- HfN4TaTi2 [P2/m, No. 10]: DFT (LDA) DOS near EF (about ±0.2 eV) 0.432 states/eV per atom